[PBE] Ir₂Pd (I4/mmm, #139), -1.5% uniaxial deformation along [001]: atomic volume = 14.7 Å3/atom
[r2SCAN] TaMoSeTe₃, free-standing 2D crystal, in-plane uniaxial ε = +1%, ⊥ shortest lattice translation: unit cell dimension a = 3.576 angstrom, b lattice parameter = 6.259 angstrom, mean nearest-neighbour distance = 2.662 angstrom, thickness t measured between outermost atomic centres = 3.682 angstrom, minimum first-shell distance around Ta = 2.543 angstrom, longest Ta bond length in the first coordination shell = 2.794 angstrom
[PBEsol] cuprite (red copper oxide): theoretical direct gap E_g,dir = 0.528 eV [experiment: band gap = 2.0 eV (0 K)]
[PBE+D3(BJ)] WMoSe₂Te₂ (P3m1, #156), +2.25% (0001) biaxial strain: directionally averaged hole effective mass (harmonic mean) = 0.869 m0, E_strain = 12.28 meV per atom, avg. in-plane stress (+ = tension) = 3.934 GPa
[PBE] Pb₄S₂SeTe (R3m, #160), -1% (0001) biaxial strain: strain component in the direction normal to (0001) = 1.014 %
[PBE] WMn₃O₈ (C2/m, #12): near-E_F spin polarization = 40.38 %, maximum site-projected spin moment = 3.216 μB
[PBE] CoMnP (P-62m, #189): theoretical VBM–CBM gap = 0.00 eV
[PET-OMAD-S (machine-learned potential)] TiMoCN (P3m1): heat of formation = -0.65 eV atom⁻¹
[PBE] lanthanum lutetium oxide (LaLuO₃) (P3m1, #156), under +4.5% shear between [0001] and [1-100]: static relative permittivity = 23.1 [experiment: unstrained LaLuO3 (perovskite, Pnma): static permittivity = 22 (single crystal)]
[PBEsol] GeSb₂SeTe₃, free-standing 2D crystal, biaxial in-plane strain ε = +0.5%: mean nearest-neighbour distance = 2.889 angstrom, thickness t measured between outermost atomic centres = 10.77 angstrom, minimum first-shell distance around Sb = 2.760 angstrom, longest Sb bond length in the first coordination shell = 3.125 angstrom
[PBE+D3(BJ)] Cd₂F₃Cl (R3m, #160), P = 2 GPa: theoretical VBM–CBM gap = 2.72 eV
[MACE-MPA-0 (machine-learned potential)] WNbO₄ (Cmmm, #65) (remark: doubtful: it relaxed to a cell whose proportions differ from the given one's by over 8%): incompressibility = 149 GPa
[MACE-MPA-0+D3(BJ) (machine-learned potential)] diantimony tritelluride (Sb₂Te₃) (Pnma, #62) (remark: without LO-TO splitting): maximum zone-center phonon frequency (no LO-TO splitting) = 157 cm⁻¹ [experiment: Sb2Te3 (rhombohedral): highest zone-centre phonon = 165 cm⁻¹ (A1g mode)]
[MACE-MPA-0 (machine-learned potential)] In₂GaAlO₆ (P-6m2, #187), +2% uniaxial deformation along [0001]: atomic volume = 11.7 Å3/atom
[r2SCAN+D3(BJ)] KLiH₂O₂ (C2, #5): theoretical direct gap E_g,dir = 4.064 eV
[SCAN] WMoO6 (P4mm) (remark: doubtful: it includes the strain energy of another functional's geometry): heat of formation = -2.18 eV atom⁻¹